DFT results

Q: What does DD-RSH-CAM give for a Sc dopant on a B site (Sc_B) in cubic boron arsenide (F-43m)?
A: The nearest-neighbour Sc–B distance, charge state +1 is 2.31 Å, the Sc dopant offset from the lattice site at q = +1 is 1.70 Å, the nearest-neighbour Sc–As distance, charge state 0 is 2.36 Å and the Sc dopant offset from the lattice site at q = 0 is 1.22 Å.